Q: What does HSE06 give for double perovskite La2MgSnO6?
A: The formation energy is -2.89 eV per atom.